{"formula": "RuCl2(CO)3 adsorbed on the Ru(0001) surface precovered with 10.1 × 10^14 O atoms/cm²", "case": "1.59 nm² cell", "xc": "r2SCAN+rVV10//rev-vdW-DF2", "remark": "the same calculation in rev-vdW-DF2 missed its lab check on clean surfaces; an adsorbed state may be short-lived; it may split as it lands; the clean surface's cell may differ in width; it binds differently on the clean surface", "E_ads − E_ads(clean surface), positive if weaker [eV]": 2.22}
{"formula": "F-terminated monoclinic HfO2(001) (7.6 bridging F/nm²)", "case": "C atom (bonded to 3 H and C) of intact adsorbed EtOH, coverage 0.95 per nm²", "xc": "PBEsol ΔSCF on r2SCAN+rVV10 geometries", "remark": "not checked against measurements; one of several forms of this termination; the surface is metastable, as it has a lower form", "core-level C 1s binding-energy shift relative to C bonded to 3 H and C in gaseous EtOH [eV]": 0.14}
{"formula": "amorphous In-Ga-Zn-O (In:Ga:Zn = 3:1:1)", "case": "O atom (bonded to 2 In and 1 Ga; 3.59 Å from the defect) at interstitial H (charge -1; as H on metal; nearest metals In at 1.9 Å, In at 2.2 Å, Ga at 2.8 Å, Zn at 2.9 Å and In at 2.9 Å)", "xc": "HSE06 on r2SCAN geometries", "remark": "such values missed their lab check; a learned potential made the glass; usually not the lowest form at this charge", "nuclear quadrupole coupling constant C_Q of ¹⁷O [MHz]": 5.37}
{"formula": "diamond (carbon)", "case": "complex formed by a substitutional Al impurity and a substitutional Al impurity (Al_C–Al_C), charge +1, spin 1/2, about Cs symmetry, nucleus: Al with 9 C at 1.78 to 2.13 Å and 1 Al at 2.19 Å, part of the defect, 3.56 Å from the atom with the most spin", "xc": "DD-PBE0 on HSE06 geometries", "remark": "the isotropic part lacks core polarization", "a_iso(²⁷Al) [MHz]": -6.15, "²⁷Al dipolar hyperfine coupling b (A∥ = a_iso + 2b) [MHz]": 1.65}
{"formula": "antipolar o-ZrO2 (Pbca) with 9.38% of cation sites occupied by La and 9.38% by V", "case": "stress-free, one quasi-random Zr26La3V3O64 cell", "xc": "r2SCAN+rVV10", "CN_eff(O)": 3.0, "mean bond length around O [angstrom]": 2.102}
{"formula": "AlAs (aluminium arsenide)", "sg": "F-43m, #216", "case": "Si on As's site at the Al core of the 30° Shockley partial, Burgers vector 1/6⟨112⟩, line along ⟨110⟩, glide plane (111), core structure: glide set, with its core atoms paired along the line, one defect per 16.1 Å of line", "xc": "HSE06 on r2SCAN geometries", "remark": "the same calculation in r2SCAN missed its lab check in Si; includes the potential of a charged line, which depends on the cell", "defect–dislocation binding energy at EF = EV + 0.86 eV, positive for attraction [eV]": 0.79, "defect–dislocation binding energy at EF = EV + 1.83 eV, positive for attraction [eV]": 0.05}
{"formula": "amorphous In-Ga oxide (In:Ga = 1:1)", "case": "In atom (bonded to 5 O; 3.78 Å from the defect) at an O vacancy holding one H (charge +1; as H on metal; the missing O was bonded to 3 Ga; nearest metals Ga at 1.7 Å, Ga at 2.0 Å, Ga at 2.3 Å, Ga at 3.3 Å and In at 3.5 Å)", "xc": "r2SCAN meta-GGA", "remark": "not checked against measurements; a learned potential made the glass; without the cell's charged background, about 0.2 eV higher per unit of positive charge; with the core hole its sign may differ", "ΔEB(In 1s, initial state) with respect to the pristine-film In average [eV]": 0.30, "initial-state indium 1s core-electron binding energy minus that of the same atom without the defect [eV]": 0.46}
{"formula": "alpha-Al2O3", "sg": "R-3c", "case": "Mo on Al's site, charge 0, spin 3/2, about C3 symmetry, nucleus: Mo with 6 O at 2.03 to 2.08 Å, part of the defect and with the most spin", "xc": "PBEsol on HSE06 geometries", "remark": "transition-metal guests' couplings missed their lab check; the orbital term is left out, and may be large", "⁹⁵Mo Fermi-contact hyperfine constant [MHz]": 64.4, "molybdenum-95 axial hyperfine coupling b (A∥ = a + 2b) [MHz]": -0.59}
{"formula": "Mo(C6H6)2 on the (110) surface of molybdenum precovered with 9.1 CO species per nm²", "case": "1.75 nm² cell", "xc": "rev-vdW-DF2", "remark": "the program warned about an electronic state", "nearest-neighbour C_ads–Mo_surf distance [angstrom]": 2.37, "longest Mo-C bond length in the adsorbate [angstrom]": 2.31, "longest intra-adsorbate C-C bond length [angstrom]": 1.49}
{"formula": "orthorhombic germanium(II) selenide", "case": "Ca-on-Ge substitution (Ca_Ge), with the pure elements as reservoirs", "xc": "HSE06 hybrid DFT", "remark": "not checked against measurements", "formation energy (EF = Eg/2) [eV]": -3.36, "most stable charge state with the Fermi level at midgap [e]": 0.00, "formation energy at the VBM for charge state 0 [eV]": -3.36}
{"formula": "gas-phase reaction SiI(OCH3)3 + HI → SiI2(OCH3)2 + CH3OH", "xc": "transition-state theory with Eckart tunneling on PBE0-D3(BJ)//ωB97X-D3(BJ)", "remark": "the same calculation in ωB97M-V missed its lab check on rates", "log10(k∞/cm³ molecule⁻¹ s⁻¹) at 100 °C": -24.7, "log10(k∞/cm³ molecule⁻¹ s⁻¹) at 200 °C": -22.4, "log10(k∞/cm³ molecule⁻¹ s⁻¹) at 300 °C": -20.9, "log10(k∞/cm³ molecule⁻¹ s⁻¹) at 400 °C": -19.8}
{"formula": "amorphous In-Ga-Zn-O (In:Ga:Zn = 1:4:1)", "case": "Ga atom (neighbours O at 1.83, 1.84 and 1.89 Å; H at 1.56 Å; nearest metal Ga at 3.12 Å; 1.5 Å from the defect) at an O vacancy holding two H (charge +2; as one H on metal and a hydroxyl; the missing O was bonded to 3 Ga; nearest metals Ga at 1.5 Å, Zn at 2.9 Å, Ga at 3.0 Å, Ga at 3.0 Å and Ga at 3.0 Å)", "xc": "r2SCAN ΔSCF", "remark": "not checked against measurements; a learned potential made the glass; includes a lasting rearrangement of the glass; without the cell's charged background, about 0.2 eV higher per unit of positive charge", "Ga 2p binding energy relative to the average for gallium in the defect-free film [eV]": -0.31}
{"formula": "gas-phase dissociative electron attachment e⁻ + AsCl2(OiPr) → AsCl(OiPr)⁻ + Cl", "xc": "PBE0-D3(BJ)//ωB97X-D3(BJ)", "remark": "not checked against measurements", "thermodynamic threshold energy at 0 K [eV]": 2.14}
{"formula": "reaction Rh(C2H4)2(Cp)* + H* → Rh(C2H4)2* + CpH* on Rh(100)", "xc": "optB88-vdW//rev-vdW-DF2", "remark": "the same calculation in rev-vdW-DF2 missed its lab check; an adsorbate's ring lies on the surface, and has nearly left its metal; the path may rise further; the barrier may be far too high, as the path may not begin at the reactant's lowest pose; only an estimate, as no saddle converged", "activation energy Ea (reference: reactants adsorbed separately) [eV]": 0.98}
{"formula": "InP", "sg": "F-43m", "case": "ordered alloy with Si on 1 of 8 In sites, neutral In7SiP8 cell of symmetry F-43m, in tension along [111], other stresses relaxed", "xc": "r2SCAN meta-GGA", "volume change at 15% tensile strain [%]": 8.6, "volume change at 15.6% tensile strain [%]": 9.2, "volume change at 16.2% tensile strain [%]": 9.8, "volume change at 17.5% tensile strain [%]": 10.8, "volume change at 20% tensile strain [%]": 13.3, "volume change at 22.5% tensile strain [%]": 15.6}
{"formula": "gaseous Al(nPr)Cl2", "case": "name: dichloro(propyl)aluminium", "xc": "G0W0@ωB97X-D3(BJ)//ωB97X-D3(BJ)", "remark": "not checked against measurements", "vertical ionization energy from occupied level 2 (counted from the HOMO, degenerate levels as one) [eV]": 11.7, "vertical ionization energy from occupied level 3 (counted from the HOMO, degenerate levels as one) [eV]": 12.0, "vertical ionization energy from occupied level 4 (counted from the HOMO, degenerate levels as one) [eV]": 12.4, "vertical ionization energy from occupied level 5 (counted from the HOMO, degenerate levels as one) [eV]": 12.4, "vertical ionization energy from occupied level 6 (counted from the HOMO, degenerate levels as one) [eV]": 12.7, "vertical ionization energy from occupied level 7 (counted from the HOMO, degenerate levels as one) [eV]": 12.7}
{"formula": "amorphous In-Ga-Zn oxide (In:Ga:Zn = 10:1:1)", "case": "O atom (bonded to 3 In and 1 Zn; 3.24 Å from the defect) at interstitial H (charge +1; as a hydroxyl; nearest metals In at 2.5 Å, In at 2.6 Å, In at 2.6 Å, In at 2.8 Å and In at 3.1 Å)", "xc": "HSE06 on r2SCAN geometries", "remark": "such values missed their lab check; a learned potential made the glass; includes a lasting rearrangement of the glass", "nuclear quadrupole coupling constant C_Q of ¹⁷O [MHz]": 2.27}
{"formula": "m-HfO2 in P21/c with S replacing anions on 6.25% of anion sites", "case": "stress-free, Hf32O60S4 cell", "xc": "HSE06 hybrid DFT", "εr^S (static, mean)": 19.2, "minimum principal value of the static relative permittivity tensor at fixed strain": 16.7, "middle principal static relative permittivity at fixed strain": 19.6, "largest principal static εr at constant strain": 21.2}
{"formula": "gas-phase oxygen transfer TaHCp2 + N2O → TaH(O)Cp2 + N2", "xc": "ωB97M-V//ωB97X-D3(BJ)", "remark": "this method missed its lab check on activation energies; strong spin-orbit coupling is left out; a far lower saddle may exist", "activation enthalpy at 298 K relative to the separated reactants on the singlet surface [kJ/mol]": -4.5}
{"formula": "amorphous In-Ga-Zn-O (In:Ga:Zn = 1:3:2)", "case": "O atom (neighbours Ga at 1.88 Å (which has 3 O), Ga at 1.88 Å (5 O), In at 2.13 Å (5 O); 3.28 Å from the defect) at an O vacancy holding one H (charge 0; as H on metal; the missing O was bonded to 2 Ga and 1 Zn; nearest metals Ga at 2.0 Å, Zn at 2.0 Å, Ga at 2.1 Å, Ga at 3.4 Å and Zn at 3.9 Å)", "xc": "r2SCAN meta-GGA", "remark": "a learned potential made the glass; this form is never the stable one in HSE06", "atomic s spin population ρs in the PAW sphere [electrons]": 0.008, "np↑ − np↓ within the atomic PAW sphere [electrons]": 0.042}
{"formula": "reaction Ni(EtCp)2* → Ni(EtCp)* + (EtCp)* on Ni/Si-terminated NiSi(111) precovered with 3.9 CH3 per nm²", "case": "1.54 nm² cell", "xc": "r2SCAN+rVV10//rev-vdW-DF2", "remark": "the same calculation in rev-vdW-DF2 missed its lab check on clean surfaces' barriers; a lower path may have been missed; any barrier to entering the layer is left out; DFT didn't follow the whole path", "ETS relative to the gas-phase reactant [eV]": -0.36}
{"formula": "clean GaN(11-20)", "case": "reaction C3H8(g) → CH(CH3)2* + H* (dissociative adsorption; CH(CH3)2 goes to the Ga atom and H to the N atom) at two bonded surface atoms (bare Ga and bare N), 1.14 nm² cell", "xc": "RPBE//r2SCAN+rVV10", "remark": "not checked against measurements", "ΔE_ads of the pre-reaction complex (negative when bound) [eV]": 0.26, "final-state energy referenced to the separated reactants [eV]": 0.04}
{"formula": "rutile TiO2", "sg": "P42/mnm", "case": "Al on Ti's site, net spin 1 μB at charge 0 and 0 μB at charge -1", "xc": "DD-r2SCAN", "remark": "depends on the cell's size; from an extrapolated curve; such barriers missed their lab check, and real ones can be far lower", "non-radiative electron-capture barrier by Marcus theory, starting from charge state 0 [eV]": 0.57}
{"formula": "wurtzite AlN", "sg": "P63mc", "case": "Ru on Al's site, charge -2, spin 3/2, about C3v symmetry, nucleus: Ru with 4 N at 2.16 to 2.21 Å, part of the defect and with the most spin", "xc": "DD-PBE0 on HSE06 geometries", "remark": "transition-metal guests' couplings missed their lab check; the orbital term is left out, and may be large", "¹⁰¹Ru Fermi-contact hyperfine parameter [MHz]": 51.8, "b(¹⁰¹Ru) [A∥ = a + 2b] [MHz]": -2.84}
{"formula": "amorphous In-Zn mixed oxide with a molar In-to-Zn ratio of 1:5", "case": "Zn atom (bonded to 4 O at 1.92 to 1.98 Å), defect-free, quenched sample 4", "xc": "r2SCAN meta-GGA", "remark": "such values missed their lab check; a learned potential made the glass; the sign means little, as η is near 1", "⁶⁷Zn NMR quadrupolar coupling parameter C_Q [MHz]": 20.6, "EFG asymmetry parameter η": 0.90}
{"formula": "hexagonal La2O3(0001) hydroxylated to 10.0 OH groups per nm²", "case": "band of the O-H stretch of OH bonded to three La (the higher in wavenumber of 2 such; 3 modes per cell) at the reacting site before the step O-H* + MoO2Cl2 → O-MoO2Cl* + HCl, 1.2 nm² cell", "xc": "rev-vdW-DF2", "remark": "one of several forms of this termination", "mean length of the bonds involved in the stretch [angstrom]": 0.971}
{"formula": "zinc-blende gallium monoarsenide", "case": "Sn-on-As substitution (Sn_As), charge 0, spin 1/2, about C1 symmetry, nucleus: As with 4 Ga at 2.45 to 2.47 Å, 4.05 Å from the atom with the most spin", "xc": "DD-PBE0 on HSE06 geometries", "remark": "probably depends on the cell's size; sensitive to the k-mesh; the isotropic part lacks core polarization", "⁷⁵As isotropic hfcc [MHz]": 10.5, "b(⁷⁵As) (anisotropic hf term, A∥ = a + 2b) [MHz]": 19.3}
{"formula": "surface Co(CO)2 splitting into Co(CO) and CO, all adsorbed, on Al/Co-terminated CoAl(110) precovered with 5.5 AlCl per nm²", "case": "0.91 nm² cell", "xc": "optB88-vdW//rev-vdW-DF2", "remark": "this method puts whole depositions too far uphill; the layer rearranges into a higher form than its reference, and a lower one may exist", "ΔE of reaction with adsorbates at infinite separation [eV]": -0.28}
{"formula": "HfZrO4 (hafnium zirconate)", "sg": "Pc, #7", "case": "complex formed by an Y-on-Zr substitution and H in an interstitial position (Y_Zr–H_i), net spin 1 μB at charge +1 and 0 μB at charge 0, in a metastable form at charge 0", "xc": "HSE06 hybrid DFT", "remark": "the same atoms are lower as another defect; the host also self-traps holes; such energies were too low in their lab check", "Franck-Condon photoionization energy for hole release from charge +1 [eV]": 1.89}
{"formula": "MoCl5 + SiCl3 → MoCl4 + SiCl4 reaction with all species adsorbed on Si-terminated Mo5Si3(110)", "xc": "r2SCAN+rVV10//rev-vdW-DF2", "remark": "this method puts whole depositions too far uphill; a bond is so stretched that an adsorbate may be little more than its pieces", "ΔE of reaction with adsorbates at infinite separation [eV]": 0.40}
{"formula": "V_S near the a-HfO2/1L-WS2 interface", "case": "1.5 Å into the monolayer WS2 from interface 2, total charge +1, reaction: H in the S vacancy → the vacancy + H on a nearby anion", "xc": "HSE06+D3(BJ) + transition-state theory with a kT/h prefactor", "remark": "one path at one site in one model; the products have a lower arrangement; not checked against measurements", "log10(k_rev/s⁻¹) with zero-point energy correction at 125 °C": -18.2, "log10(k_rev/s⁻¹) with zero-point energy correction at 400 °C": -5.3}
{"formula": "Si (elemental silicon)", "sg": "Fd-3m, #227", "case": "cleavage on the (310) plane, a cut that shares one atomic plane's atoms between the two sides", "xc": "r2SCAN+rVV10 on r2SCAN geometries", "remark": "not checked against measurements", "work of cleavage into two relaxed (1×1) surfaces [J m⁻²]": 3.61}